With HSE06 on r2SCAN geometries, we obtain for an O atom (bonded to 1 In and 3 Zn; 3.80 Å from the defect) at an O vacancy holding two H (charge +2; as one H on metal and a hydroxyl; the missing O was bonded to 1 In and 3 Zn; nearest metals Zn at 2.0 Å, Zn at 2.3 Å, Zn at 2.4 Å, In at 2.4 Å and Zn at 3.2 Å) in amorphous indium-zinc oxide (1:3 In:Zn) (remark: such values missed their lab check; a learned potential made the glass) a ¹⁷O C_Q of 3.46 MHz.

Calculations on an O atom (bonded to 3 In and 1 Zn; 2.69 Å from the defect) at an O vacancy holding two H (charge +2; as one H on metal and a hydroxyl; the missing O was bonded to 3 In and 1 Ga; nearest metals Ga at 1.8 Å, In at 2.3 Å, In at 2.3 Å, In at 2.3 Å and In at 3.5 Å) in amorphous multicomponent oxide with In, Ga and Zn cations in a mole ratio of 5:1:3 with DFT-r2SCAN (remark: such values missed their lab check; a learned potential made the glass) yield a ¹⁷O C_Q of 2.86 MHz and an EFG asymmetry parameter η of 0.29.

Calculations on an O atom (bonded to 2 In and 1 Ga; 3.43 Å from the defect) at interstitial H (charge -1; as H on metal; nearest metals In at 1.9 Å, In at 2.0 Å, Ga at 3.2 Å, Ga at 3.3 Å and Ga at 3.4 Å) in InGaZnO4 (amorphous) with LAK on r2SCAN geometries (remark: such values missed their lab check; a learned potential made the glass; usually not the lowest form at this charge; includes a lasting rearrangement of the glass) yield a ¹⁷O C_Q of 5.89 MHz.

With DFT-r2SCAN, we obtain for an O atom (bonded to 3 Ga and 1 Zn at 1.81 to 2.32 Å) in amorphous gallium-zinc oxide (1:1 Ga:Zn) (defect-free, melt-quenched sample 1) (remark: such values missed their lab check; a learned potential made the glass) a ¹⁷O C_Q of -3.13 MHz and an EFG asymmetry parameter η of 0.43.

With LAK on r2SCAN geometries, we obtain for an O atom (bonded to 1 In, 1 Ga and 2 Zn; 3.58 Å from the defect) at interstitial H (charge -1; as H on metal; nearest metals Ga at 1.7 Å, In at 1.9 Å, Zn at 2.7 Å, In at 3.1 Å and Zn at 3.2 Å) in amorphous In-Ga-Zn oxide (In:Ga:Zn = 1:1:2) (remark: such values missed their lab check; a learned potential made the glass; usually not the lowest form at this charge) a ¹⁷O C_Q of 2.61 MHz.

With DFT-r2SCAN, we obtain for an O atom (bonded to 1 In, 1 Ga and 2 Zn; 3.71 Å from the defect) at an O vacancy (charge 0; the missing O was bonded to 2 In and 2 Zn; nearest metals In at 1.6 Å, Zn at 1.8 Å, Zn at 2.1 Å, In at 2.3 Å and Ga at 3.7 Å) in amorphous multicomponent oxide with In, Ga and Zn cations in a mole ratio of 5:1:6 (remark: such values missed their lab check; a learned potential made the glass) a ¹⁷O C_Q of 3.59 MHz and an EFG asymmetry parameter η of 0.37.

With r2SCAN with semicore states, we obtain for an O atom (bonded to 3 In and 1 Zn at 2.02 to 2.32 Å) in amorphous multicomponent oxide with In, Ga and Zn cations in a mole ratio of 4:1:1 (defect-free, melt-quenched sample 2) (remark: such values missed their lab check; a learned potential made the glass; the sign means little, as η is near 1) a ¹⁷O C_Q of 3.03 MHz.

Calculations on an O atom (bonded to 2 In and 1 Zn; 3.09 Å from the defect) at interstitial H (charge -1; as H on metal; nearest metals Ga at 1.6 Å, Zn at 2.4 Å, In at 2.7 Å, In at 3.3 Å and In at 3.3 Å) in amorphous multicomponent oxide with In, Ga and Zn cations in a mole ratio of 2:1:1 with DFT-r2SCAN (remark: such values missed their lab check; a learned potential made the glass; usually not the lowest form at this charge) yield a ¹⁷O C_Q of 5.38 MHz and an EFG asymmetry parameter η of 0.43.

Calculations on an O atom (bonded to 4 In at 2.11 to 2.33 Å) in amorphous In-Ga-Zn oxide (In:Ga:Zn = 10:1:1) (defect-free, quenched sample 1) with DFT-r2SCAN (remark: such values missed their lab check; a learned potential made the glass; the sign means little, as η is near 1) yield a ¹⁷O C_Q of 2.26 MHz and an EFG asymmetry parameter η of 0.99.

Calculations on an O atom (bonded to 1 In, 1 Ga and 1 Zn; 3.28 Å from the defect) at an O vacancy holding two H (charge 0; as two H on metals; the missing O was bonded to 2 In and 1 Zn; nearest metals In at 2.0 Å, Zn at 2.3 Å, In at 2.4 Å, Ga at 2.8 Å and Ga at 3.4 Å) in amorphous In-Ga-Zn oxide (In:Ga:Zn = 3:2:1) with DFT-r2SCAN (remark: such values missed their lab check; a learned potential made the glass) yield a ¹⁷O C_Q of -5.21 MHz and an EFG asymmetry parameter η of 0.79.

Calculations on an O atom (bonded to 3 In and 1 Ga; 3.86 Å from the defect) (the higher in coupling of 2 such) at interstitial H (charge -1; as a hydroxyl; nearest metals Ga at 2.3 Å, In at 2.6 Å, Ga at 2.7 Å, In at 3.0 Å and Ga at 3.5 Å) in amorphous indium-gallium oxide (2:1 In:Ga) with DFT-r2SCAN (remark: such values missed their lab check; a learned potential made the glass; it may ionize in a larger cell; metals trap two of the electrons, and in HSE06 such forms are almost never as stable as charge +1; includes a lasting rearrangement of the glass) yield a ¹⁷O C_Q of 3.04 MHz and an EFG asymmetry parameter η of 0.39.

With DFT-r2SCAN, we obtain for an O atom (bonded to 3 In; 3.33 Å from the defect) at an O vacancy (charge +2; the missing O was bonded to 4 In; nearest metals In at 2.5 Å, In at 2.6 Å, In at 2.6 Å, In at 2.8 Å and In at 3.3 Å) in amorphous In2O3 (remark: such values missed their lab check; a learned potential made the glass) a ¹⁷O C_Q of 4.16 MHz and an EFG asymmetry parameter η of 0.62.

Calculations on an O atom (neighbours Ga at 1.95 Å (which has 3 O), In at 2.23 Å (6 O), In at 2.23 Å (6 O), In at 2.37 Å (6 O); 2.6 Å from the defect) at an O vacancy (charge 0; the missing O was bonded to 1 In and 2 Ga; nearest metals Ga at 1.7 Å, Ga at 1.7 Å, In at 2.5 Å, In at 2.9 Å and Ga at 3.2 Å) in amorphous indium-gallium oxide (1:1 In:Ga) with LAK on r2SCAN geometries (remark: such values missed their lab check; a learned potential made the glass) yield a ¹⁷O C_Q of -4.20 MHz and an EFG asymmetry parameter η of 0.41.

With HSE06 on r2SCAN geometries, we obtain for an O atom (bonded to 3 In and 1 Zn; 3.15 Å from the defect) at an O vacancy (charge +2; the missing O was bonded to 1 In and 3 Zn; nearest metals Zn at 2.0 Å, Zn at 2.2 Å, Zn at 2.5 Å, In at 2.6 Å and Zn at 3.4 Å) in amorphous In-Zn oxide (In:Zn = 1:1) (remark: such values missed their lab check; a learned potential made the glass) a ¹⁷O C_Q of -2.60 MHz.

Calculations on an O atom (bonded to 3 In and 1 Zn; 2.95 Å from the defect) at an O vacancy (charge +2; the missing O was bonded to 3 In and 1 Ga; nearest metals In at 2.0 Å, In at 2.4 Å, In at 2.7 Å, Ga at 2.9 Å and In at 3.2 Å) in amorphous multicomponent oxide with In, Ga and Zn cations in a mole ratio of 4:2:3 with HSE06 on r2SCAN geometries (remark: such values missed their lab check; a learned potential made the glass) yield a ¹⁷O C_Q of -1.77 MHz.

Calculations on an O atom (bonded to 4 In; 3.73 Å from the defect) at interstitial H (charge -1; as H on metal; nearest metals In at 1.8 Å, In at 1.9 Å, Ga at 2.8 Å, Ga at 3.2 Å and In at 3.5 Å) in amorphous indium-gallium oxide (3:1 In:Ga) with LAK on r2SCAN geometries (remark: such values missed their lab check; a learned potential made the glass; usually not the lowest form at this charge) yield a ¹⁷O C_Q of 2.49 MHz.

Calculations on an O atom (bonded to 1 Ga and 2 Zn at 1.84 to 1.94 Å) in amorphous multicomponent oxide with In, Ga and Zn cations in a mole ratio of 1:1:4 (defect-free, melt-quenched sample 4) with LAK on r2SCAN geometries (remark: such values missed their lab check; a learned potential made the glass) yield a ¹⁷O C_Q of 1.57 MHz.

Calculations on an O atom (bonded to 2 Ga; to 2 Ga and 1 Zn without the defect; 1.47 Å from the defect) at interstitial H (charge -1; as a hydroxyl; nearest metals Zn at 2.2 Å, Ga at 2.5 Å, Ga at 2.7 Å, In at 2.8 Å and Ga at 3.0 Å) in amorphous multicomponent oxide with In, Ga and Zn cations in a mole ratio of 1:3:2 with LAK on r2SCAN geometries (remark: such values missed their lab check; a learned potential made the glass; it may ionize in a larger cell; metals trap two of the electrons, and in HSE06 such forms are almost never as stable as charge +1; includes a lasting rearrangement of the glass; the sign means little, as η is near 1) yield a ¹⁷O C_Q of -4.49 MHz.

With DFT-r2SCAN, we obtain for an O atom (bonded to 2 In and 2 Ga; 3.33 Å from the defect) at interstitial H (charge +1; as a hydroxyl; nearest metals Ga at 2.4 Å, Ga at 2.4 Å, In at 2.9 Å, In at 3.1 Å and Ga at 3.1 Å) in amorphous In-Ga-Zn oxide (In:Ga:Zn = 2:2:1) (remark: such values missed their lab check; a learned potential made the glass) a ¹⁷O C_Q of 4.27 MHz and an EFG asymmetry parameter η of 0.57.

Calculations on an O atom (bonded to 2 In and 2 Ga; 3.16 Å from the defect) at interstitial H (charge -1; as H on metal; nearest metals In at 1.8 Å, Ga at 2.1 Å, Ga at 3.1 Å, Ga at 3.4 Å and Ga at 3.7 Å) in amorphous In-Ga oxide (In:Ga = 1:2) with LAK on r2SCAN geometries (remark: such values missed their lab check; a learned potential made the glass; usually not the lowest form at this charge) yield a ¹⁷O C_Q of 2.54 MHz.

Calculations on an O atom (bonded to 1 In and 3 Zn; 2.98 Å from the defect) at an O vacancy (charge 0; the missing O was bonded to 2 In and 2 Zn; nearest metals In at 2.0 Å, Zn at 2.0 Å, Zn at 2.1 Å, In at 2.4 Å and Zn at 3.4 Å) in amorphous In-Zn oxide (In:Zn = 1:2) with HSE06 on r2SCAN geometries (remark: such values missed their lab check; a learned potential made the glass; it may ionize in a larger cell; the sign means little, as η is near 1) yield a ¹⁷O C_Q of -2.01 MHz.